Calculated properties

We ran hybrid DFT (HSE06) on LiCu2RhCl6 (C2) and found that its theoretical least direct gap is 2.55 eV. When Ruddlesden-Popper barium orthostannate (I4/mmm) is calculated with hybrid DFT (HSE06), the theoretical least direct gap is 4.82 eV. When hexagonal BaFeAlO4 (P63) is calculated with r2SCAN+U+rVV10, the theoretical least direct gap is 3.63 eV. We ran hybrid DFT (HSE06) on trigonal Cs2LiAlF6 (P-3m1) and found that its theoretical least direct gap is 9.38 eV. When rhombohedral Li4NBr (R-3m) is calculated with hybrid DFT (HSE06), the theoretical least direct gap is 2.98 eV. When monoclinic Na3Sc3Zr2Se10 (Cm) is calculated with hybrid DFT (HSE06), the theoretical least direct gap is 1.17 eV. We ran hybrid DFT (HSE06) on orthorhombic Sr2C2S (Cmme) and found that its theoretical least direct gap is 2.76 eV. We ran hybrid DFT (HSE06) on rhombohedral CeMgN2 (R-3m) and found that its theoretical least direct gap is 2.68 eV. When cubic Cs2KP (F-43m) is calculated with DFT (r2SCAN), the theoretical least direct gap is 1.72 eV. When monoclinic Tl4SI2 (C2/m) is calculated with rev-vdW-DF2, the theoretical least direct gap is 1.09 eV. When Rb2KP (P63/mmc) is calculated with LAK, the theoretical least direct gap is 0.63 eV. When rhombohedral La3SbO4(OH) (R3m) is calculated with DFT (r2SCAN), the theoretical least direct gap is 1.03 eV. When triclinic As4OS3·H2O (P1) is calculated with r2SCAN+rVV10, the theoretical least direct gap is 2.46 eV. When tetragonal CsCd4As3 (P4/mmm) is calculated with hybrid DFT (HSE06), the theoretical least direct gap is 0.83 eV. We ran DFT (r2SCAN) on AgRuF7 (C2) and found that its theoretical least direct gap is 1.26 eV. When triclinic Li8Sb2O8(O2) (P-1) is calculated with hybrid DFT (HSE06), the theoretical least direct gap is 4.40 eV.